DFT results

With r²SCAN, we obtain for Li$_{2}$PdF$_{5}$ (No. 63) an E$_{form}$ of -2.30 eV/atom.
With r²SCAN, we obtain for Mn$_{3}$Pd$_{12}$Sb (No. 123) an E$_{form}$ of -0.37 eV/atom.
With r2SCAN+rVV10, we obtain for C$_{38}$H$_{34}$Br$_{2}$P$_{2}$Pd (No. 2) an E$_{form}$ of -0.03 eV/atom.
Calculations on AgNb$_{4}$O$_{9}$(AsO$_{4}$) (No. 63) with r²SCAN yield an E$_{form}$ of -2.40 eV/atom.
With r2SCAN+rVV10, we obtain for (H3O)Cl (R3m) an E$_{form}$ of -0.97 eV/atom.
With r2SCAN+rVV10, we obtain for Fr$_{6}$ICl$_{5}$ (No. 12) an E$_{form}$ of -2.12 eV/atom.
With r²SCAN, we obtain for BaMg$_{3}$Ag (No. 194) an E$_{form}$ of -0.06 eV/atom.
With r²SCAN, we obtain for UPtGa5 (P4/mmm) an E$_{form}$ of -0.54 eV/atom.
With r2SCAN+rVV10, we obtain for EuAl2Se2S2 (Cccm) an E$_{form}$ of -1.54 eV/atom.
Calculations on LaPdPt3B (P6/mmm) with r²SCAN yield an E$_{form}$ of -0.87 eV/atom.
With r2SCAN+rVV10, we obtain for CaSeO$_{3}$·6H$_{2}$O (No. 146) an E$_{form}$ of -1.28 eV/atom.
With r2SCAN+U, we obtain for Na$_{2}$TlNpBr$_{6}$ (No. 146) an E$_{form}$ of -1.69 eV/atom.